Calculated properties

BaHfSb2O8 (space group C2/m) by LMBJ → me* 0.68 mₑ
X2-yttrium orthosilicate by r²SCAN → me* 0.59 mₑ
MgLa2SiO6 (space group R-3) by PBEsol+D3 → me* 0.83 mₑ
chalcopyrite magnesium germanium arsenide, at 1 GPa by GGA-PBEsol → me* 0.07 mₑ
Pb2ScNaO6 (space group R3) by TASK → me* 0.49 mₑ
CuRbC2 (space group P42/mmc) by r2SCAN+rVV10 → me* 0.41 mₑ
SnHf2SiO8 (space group P2/m) by optB88-vdW → me* 0.45 mₑ
TiZnCl6 (space group R-3) by r²SCAN → me* 1.63 mₑ
Sc3B2N5 (space group I-4m2) by MGGAC → me* 0.70 mₑ
B-Ta2O5 (space group C2/c), -4.5% uniaxial strain along [100], other dimensions held by AK13 → me* 1.58 mₑ
wurtzite aluminum arsenide (space group P63mc), -1% [0001] uniaxial strain by rVV10 → me* 0.18 mₑ [experiment: unstrained AlAs (F-43m): electron mass 0.71 m_e (low temperature)]
HgCu2SiS4 (space group I-42m), at 4 GPa by HSE → me* 0.23 mₑ
GaAl3Sr2Se8 (space group Pm) by vdW-DF-C09 → me* 0.23 mₑ
C32H30O8S2 (space group P-1), at 1.5 GPa by HSE06+D3(BJ) (remark: doubtful: the cell isn't fully relaxed) → me* 3.76 mₑ
PdCs2Te2 (space group Immm) by GGA-PBEsol → me* 0.61 mₑ
C8H12N4 (space group P-1) by PBEsol+D3 (remark: doubtful) → me* 4.45 mₑ
FeBaSO6 (space group P312) by HSE → me* 1.81 mₑ
C6H2B2Cl2O4 (space group P-1) by rVV10 (remark: doubtful) → me* 2.24 mₑ
AgGaSe2O8 (space group C2/m), +3.6% uniaxial strain along [001], other dimensions held by r²SCAN → me* 0.42 mₑ
BiCs6SbSe6 (space group R3m) by r²SCAN → me* 0.66 mₑ
NiLaBaSbO6 (space group Cm) by r²SCAN (remark: doubtful) → me* 1.06 mₑ
ZrAu3NaTe4 (space group P-42m), (100) plane strained biaxially by -3.6%, remaining dimensions unchanged by mTASK (remark: doubtful) → me* 0.97 mₑ
BaSbO3 (space group C2/m), uniaxial [001] strain of +2.25%, laterally clamped by GGA-PBEsol → me* 0.26 mₑ
H5NCl2 (space group Imm2), +1.8% shear deformation between [010] and [001] by DFT-LDA → me* 0.44 mₑ